Simulation summary

According to r2SCAN+rVV10, a free-standing (001) film of 3 cation layers cut from polar orthorhombic (Pca21) HfO2 (polar axis c, 1×2 cell, with 1 × (O²⁻ added on the positive face and O²⁻ taken off on the negative face) per 52 Å² cell) (remark: not checked against measurements) has a parent-crystal ΔE vs. bulk monoclinic (P21/c) of 44.8 meV per cation.
According to r2SCAN+rVV10, a substrate-free ZrO<sub>2</sub> film with a thickness of 16 cation layers, cut parallel to the (011) plane of the polar Pca21 crystal (bare slab, polar direction along c, face labels follow the polarization of the bulk-truncated structure) (remark: not checked against measurements) has a parent-crystal ΔE vs. bulk monoclinic (P21/c) of 34.8 meV per cation.
At the r2SCAN+rVV10 level, a vacuum-separated Hf<sub>0.5</sub>Zr<sub>0.5</sub>O<sub>2</sub> (101) slab containing 8 cation planes and constructed from the tetragonal structure (space group P42/nmc) (indexed using lattice parameters 3.6, 3.6 and 5.2 Å, Hf planes alternating with Zr planes, 4 exchange(s) of type O → 2 F per 45 Å² on each of the two surfaces) (remark: not checked against measurements) shows a parent-crystal ΔE vs. bulk monoclinic (P21/c) of 94.9 meV per cation.